Computed values

GGA-PBE gives a 2D sheet of Bi<sub>4</sub>S<sub>3</sub>Te<sub>3</sub> an electron affinity of 5.06 eV.
GGA-PBEsol predicts that the (100) wurtzite-derived magnesium germanium nitride surface (11.0-Å-thick slab) has an electron affinity of 3.50 eV.
HSE predicts that a 2D sheet of Ge<sub>4</sub>STe<sub>3</sub> has an electron affinity of 3.31 eV.
LDA predicts that the (0001) surface of GaInO3 [R-3] (9.4 Å film) has an electron affinity of 4.83 eV.
rev-vdW-DF2 gives a 2D sheet of germanane (germanium monohydride) [P-3m1] (1-layer-thick film) an electron affinity of 4.02 eV.
GGA-PBE gives the (010) SnGe<sub>4</sub>Si surface [Imm2] (H-terminated 4.1 Å slab) an electron affinity of 3.33 eV.
HSE06@PBE gives the (10-10) MgZnO<sub>2</sub> surface [R-3m] (5.3-Å-thick slab) an electron affinity of 3.57 eV.
GGA-PBE gives the (100) Mg<sub>2</sub>ZnO<sub>3</sub> surface [C2/m] (19.2-Å-thick slab) an electron affinity of 2.69 eV.
GGA-PBE predicts that the (11-20) Na<sub>2</sub>PtC<sub>2</sub> surface [P-3m1] (6.8-Å-thick slab) has an electron affinity of 3.58 eV.
r2SCAN+D3(BJ) predicts that a 2D sheet of hafnium trisulphide [P2<sub>1</sub>/m] (3L) has an electron affinity of 4.75 eV.
r2SCAN+rVV10 gives a neutral P vacancy (V<sub>P</sub>) in a sheet of Cu<sub>2</sub>WP<sub>2</sub>Cl<sub>2</sub> (periodic cell with 28 atoms) (remark: doubtful) an electron affinity of 4.02 eV.
PBE0@PBE gives a 2D sheet of MoSeTe [P-3m1] (1-layer-thick film) (remark: doubtful) an electron affinity of 3.50 eV.
HSE06@PBE predicts that a slab model of the (11-20) surface of MgZnSe<sub>2</sub> (about 8 Å thick, with oxygen in place of the outermost selenium) has an electron affinity of 3.14 eV.
In experiments on the (110) surface of GaAs (F-43m), the electron affinity is 4.07 eV (single crystal, (110) face, photoelectric threshold minus gap). r²SCAN predicts that the (110) ZB gallium monoarsenide surface (10.2-Å-thick slab) has an electron affinity of 4.08 eV.
r2SCAN+D3(BJ) gives a 2D sheet of SiH [P-3m1] (4L) an electron affinity of 2.98 eV.
GGA-PBEsol gives the (10-10) Ga<sub>3</sub>PAs<sub>2</sub> surface [P6<sub>3</sub>mc] (6.8-Å-thick slab) an electron affinity of 3.95 eV.
GGA-PBEsol gives the (010) SnGe<sub>3</sub>Se<sub>2</sub>Te<sub>2</sub> surface [Cm] (8.2-Å-thick slab) an electron affinity of 4.07 eV.
LDA predicts that the (100) surface of In2AlP3 [I-4m2] (4.1 Å film) has an electron affinity of 3.97 eV.
As measured, PbS (Fm-3m) has an electron affinity of 4.6 eV (300 K). r²SCAN gives a (001) slab of galena (lead monosulfide) [Fm-3m] (12.0-Å-thick slab) an electron affinity of 2.87 eV.
Experimentally, Ta2O5 (phase not stated) has an electron affinity of 3.2 eV. AM05 predicts that the (010) ditantalum pentoxide surface [Pmmn] (19.5-Å-thick slab) has an electron affinity of 4.51 eV.
LDA gives a 2D sheet of Ge<sub>2</sub>TeSe [Pmc2<sub>1</sub>] (4L) (remark: doubtful) an electron affinity of 3.92 eV.
GGA-PBE gives the (11-20) zinc germanium dinitride surface [P3m1] (6.4-Å-thick slab) an electron affinity of 4.97 eV.
HSE06@PBE gives the (10-10) Mg<sub>2</sub>SnZn<sub>3</sub>S<sub>3</sub>Se<sub>3</sub> surface [P31m] (18.1-Å-thick slab) an electron affinity of 3.26 eV.
GGA-PBEsol gives the (10-10) surface of MgS [P63mc] (10.5 Å film) an electron affinity of 4.06 eV.